Within SCAN, BaGa₈Sr (C2/m) (+2% uniaxial deformation along [100], cell otherwise fixed) is found to have a density of states within about 0.2 eV of the Fermi level of 0.235 states/eV per atom.